First-principles data

ordered Zr0.25Ti0.75Ni2 (space group Immm) | PBEsol (remark: doubtful: the cell and its end members may not have kept one structure) | mixing energy relative to TiNi2 and ZrNi2 in the I4/mmm structure 12.80 meV per atom